## CaAuSb [P6$_3$/mmc, hexagonal], electron carriers
r2SCAN + spin-orbit coupling results
remark: The undoped crystal's own electrons and holes change the coefficient by 10 μV/K or more up to 10²⁰ per cm³ at 300 K, up to 10²⁰ at 600 K and up to 10²¹ at 900 K, and the second set's often at heavier doping and lower temperature too. Those values, of which some even have their sign reversed, hang on the overlap, and on giving electrons and holes the same relaxation time. r2SCAN can close a real gap
(S²σ/τ)_max at T = 300 K: 16 ×10¹⁰ W/(m K² s)
(S²σ/τ)_max at T = 600 K: 49 ×10¹⁰ W/(m K² s)
(S²σ/τ)_max at T = 900 K: 77 ×10¹⁰ W/(m K² s)

## ZrSe$_5$ [Cmcm, orthorhombic], electron carriers
HSE06 + spin-orbit coupling results
maximum power factor divided by relaxation time at 300 K with a Seebeck coefficient magnitude of at least 100 μV/K: 15 ×10¹⁰ W/(m K² s)
maximum power factor divided by relaxation time at 600 K with a Seebeck coefficient magnitude of at least 100 μV/K: 42 ×10¹⁰ W/(m K² s)